Calculated properties

GeSiO4 [P21/c], (001) surface, 7.0 Å film by DFT (PBE) -> surface energy 1.39 J/m²
CdHgSeTe (112̄0) [P3m1], t_film = 11.4 Å by PBEsol+D3(BJ) (remark: doubtful: it includes the strain energy of another functional's geometry) -> surface energy 0.44 J/m²
vacancy-ordered double perovskite Cs₂PbCl₆ (111), t_film = 12.5 Å by RPBE+D3(BJ) (remark: doubtful: it includes the strain energy of another functional's geometry) -> surface energy 0.20 J/m²
bcc Fe (110), t_film = 4.0 Å by DFT (PBE) -> surface energy 2.42 J/m² [experiment: Fe (Im-3m): mean surface energy 1.95 J/m²]
TiVO₄ (010) [Cmmm], t_film = 6.5 Å by DFT (PBEsol) -> surface energy 0.34 J/m²
CdZnS₂ (112̄0) [P3m1], t_film = 7.9 Å by DFT (PBEsol) -> surface energy 0.36 J/m²
Ti₃Sn₂Sb₂ (100) [C2/m], t_film = 13.1 Å by DFT (PBE) -> surface energy 1.33 J/m²
In5P2As2Sb [Imm2], (100) surface, 8.7 Å film by DFT (PBE) -> surface energy 0.44 J/m²
PbTe [P63/mmc], (010) surface, 7.7 Å film by r2SCAN meta-GGA -> surface energy 0.26 J/m²
SrSnP (100) [P4/nmm], t_film = 6.5 Å by DFT-LDA (remark: doubtful: it includes the strain energy of another functional's geometry) -> surface energy 0.87 J/m²
WC-type NbN (112̄0), t_film = 8.8 Å by PBE+SOC (remark: doubtful: it includes the strain energy of another functional's geometry) -> surface energy 3.03 J/m²
HfTiO₄ (010) [P2₁/m], t_film = 5.5 Å by DFT (PBE) (remark: doubtful: the cell's symmetry or starting geometry may have kept it from a lower structure) -> surface energy 0.91 J/m²
Mg₂Pb (110) [Fm3̄m], t_film = 14.7 Å by SevenNet-0 (machine-learned potential) -> surface energy 0.46 J/m²
GeSi₂N₄ (010) [P2₁/m], t_film = 4.5 Å by MACE-MPA-0 (machine-learned potential) -> surface energy 2.26 J/m²
InAl2N3 [Cmc21], (110) surface, 4.9 Å film by r2SCAN meta-GGA -> surface energy 2.13 J/m²
AlBN2 [R3m], (11-20) surface, 5.7 Å film by DFT (PBEsol) (remark: doubtful: it includes the strain energy of another functional's geometry) -> surface energy 0.51 J/m²
Cu (001), t_film = 10.9 Å by DFT (PBE) -> surface energy 1.42 J/m² [experiment: Cu (Fm-3m): mean surface energy 1.65 J/m² (solid-vapor)]
CrF₂ (001) [P2₁/c], t_film = 11.8 Å by DFT (PBEsol) -> surface energy 0.88 J/m²
rocksalt LuBi (001) [Fm3̄m], t_film = 12.4 Å by PET-OMAD-S (machine-learned potential) -> surface energy 0.25 J/m²
KCl (110), t_film = 6.6 Å by rSCAN (remark: doubtful: it includes the strain energy of another functional's geometry) -> surface energy 0.30 J/m² [experiment: KCl (Fm-3m): surface energy 0.11 J/m² (298 K)]
In₃P₂Sb (010) [Imm2], t_film = 6.4 Å by r2SCAN meta-GGA -> surface energy 0.72 J/m²
PbCrO₄ (010) [Cmmm], t_film = 6.7 Å by PET-OMat-S (machine-learned potential) -> surface energy 0.41 J/m²
Th₂SiGe (010) [Pmc2₁], t_film = 17.6 Å by DFT (PBEsol) -> surface energy 1.57 J/m²
SbGa2P2As [Imm2], (100) surface, 3.9 Å film by DFT (PBE) -> surface energy 0.49 J/m²